HSE06 predicts that an O vacancy with 2 added H atoms near the amorphous Al2O3/bixbyite In2O3(001) interface (7.3 Å into the bixbyite In2O3 from interface 1) (remark: one site in one model; not checked against measurements) has a binding energy (positive if bound) relative to 2 separate atoms of interstitial H 7.3 Å into the bixbyite In2O3 (Fermi level at the CBM of bixbyite In2O3) of -0.02 eV.